When CdGa2AsPO7 (R3) is calculated with SevenNet-0+D3(BJ) (machine-learned potential), the formation energy is -1.57 eV per atom. When Mo2GaC (P-6m2) (+1.5% shear deformation between [1-100] and [11-20]) is calculated with DFT (r2SCAN) (remark: doubtful: the average over energy may be far from the value at the Fermi level itself, and can even change the other way), the density of states within about 0.2 eV of the Fermi level is 0.549 states/eV per atom. When K2Sn4SeS7 (P1) ((010) in-plane biaxial strain of +2%) is calculated with DFT (PBEsol) (remark: doubtful), the hole mass (harmonic mean over directions) is 2.446 m_e. When HgIn4Sb4Te (R3m) is calculated with MACE-MPA-0 (machine-learned potential), the lowest optical phonon at the zone centre (negative if imaginary) is 18.72 cm⁻¹. We ran GFN1-xTB (tight binding) on Ga4Al3InAs6P2 (Cm) and found that its volume is 22.9 Å³ per atom. We ran DFT (r2SCAN) on Cu2MnSnS4 (Fmm2) and found that its formation energy is -0.63 eV per atom. We ran r2SCAN+rVV10 on VSTe (P2/m) and found that its magnetic moment is 0.34 μB per atom. When Ca6TaSO7 (F-43m) is calculated with DFT (r2SCAN), the density of states within about 0.4 eV of the Fermi level is 0.303 states/eV per atom. We ran DFT (PBEsol) on K3TaSeTe3 (Cm) (ordering with Cm symmetry, 44% of pairs unlike) and found that its electron effective mass is 0.97 electron masses. When Mn5In2Al (I4/mmm) is calculated with rVV10, the formation energy is 0.15 eV per atom. We ran TM on LaInS2 (R-3m) (at 1 GPa) and found that its calculated smallest direct gap is 1.663 eV. Experiment gives MgTiO3 (geikielite (hexagonal), R-3) a refractive index of 2.19 (mean index). We ran DFT (PBEsol) on MgTiO3 (R-3c) and found that its onset of strong absorption (10 per μm) is 2.838 eV, its reflectance at 589 nm is 20.36 %, its refractive index at 589 nm is 2.645, its extinction coefficient at 589 nm is 0.000, its refractive index at 193 nm is 1.937 and its extinction coefficient at 193 nm is 1.157. When Fe6TlSn (P4/mmm) (AFM, alternating (100) planes) is calculated with DFT (r2SCAN), the magnetic moment is 0.00 μB per atom. We ran DFT (r2SCAN) on Ba3IrO6 (C2/m) and found that its largest spin moment on one atom is 1.652 μB. We ran DFT (r2SCAN) on Ti4TaAl5 (P4/mmm) ((001) in-plane biaxial strain of +0.8%) and found that its strain normal to the (001) plane is -0.708 %. We ran mBEEF on In3P2As (Immm) and found that its density of states within about 0.2 eV of the Fermi level is 0.511 states/eV per atom.